DFT results

C15 ZrV2 in Fd-3m; SCAN; N(E) within ~0.4 eV of E_F: 1.773 states/eV per atom
(100) SnSi surface in Pmma, No. 51, 6.3 Å slab, dangling bonds saturated with H; GGA-PBE; ionization potential (IP): 4.71 eV
Be3CuO4 in Amm2, N substituting for O (next to 4 Be), 1 in 16; r²SCAN (remark: doubtful: it includes the strain energy of another functional's geometry); ΔE_sub: 5.62 eV
bcc Fe in Im-3m, (001) surface, 18.4 Å film; LDA (VWN); N(E) within ~0.2 eV of E_F: 1.168 states/eV per atom; electron spin polarization in an energy window around E_F: 7.34 %; max. atomic spin moment m_s: 2.872 μB
TiSn₂Se₆ in C2/m, No. 12, 2D sheet, layer number N = 1; PBE+D3(BJ); work function Φ: 5.63 eV
FeCo₃PtNi₃ in P-4m2, No. 115, copper at the cobalt position (Cu_Co) (next to 4 Co, 4 Ni and 4 Pt), on 1 of 12 sublattice sites; GGA-PBEsol; ΔE_sub: 0.13 eV
(001) fcc Ag surface, 18.2 Å thick; SCC-DFTB (tight binding); N(E) within ~0.2 eV of E_F: 0.325 states/eV per atom
(110) chalcopyrite CuAlS₂ surface, 5.7 Å thick; LDA; conduction band minimum below the vacuum level: 4.73 eV
(100) ScNbSi₂ surface in Pmn2₁, No. 31, 7.4 Å thick; GGA-PBE; γ_surf: 1.78 J m-2
VCl₃, 2D sheet; GGA-PBEsol; mean nearest-neighbour (NN) spacing: 2.349 Å; thickness t measured between outermost atomic centres: 2.694 Å; unit cell dimension a: 6.101 Å; average distance d_avg from V to the 6 nearest atoms: 2.349 Å
(11-20) TaNbC₂ surface in P-6m2, No. 187, 9.0 Å thick; LDA; mean nearest-neighbour (NN) spacing: 2.140 Å; height difference between the highest and lowest nuclei in the film: 7.411 Å; shortest interatomic contact: 2.017 Å
(110) Ti₄CN₃ surface in P4/mmm, No. 123, 10.7 Å thick; GGA-PBE; γ_surf: 1.34 J m-2
Ta₄C₃ in R3m, No. 160, neutral missing carbon atom (V_C) (site 3 of 3), C-rich limit, 28-atom supercell; PET-MAD-S 1.6 (machine-learned potential); E_f: 0.69 eV
HfZr₂N₃ in P-3m1, No. 164; WC; N(E) within ~0.4 eV of E_F: 0.316 states/eV per atom
(11-20) CoAuIn₄ surface in R-3m, No. 166, 9.1 Å thick; GGA-PBE; γ_surf: 0.72 J m-2
L12 Ni₃Si, silver at the nickel position (Ag_Ni), on 1 of 24 sublattice sites; GGA-PBEsol; unit cell dimension a: 3.486 Å; mean distance between the dopant and its 12 nearest neighbours: 2.534 Å; atomic volume change ΔΩ/Ω_0: 2.113 %